First-principles data

BaLa2SnO6 (#148); SG4; compression modulus: 88 GPa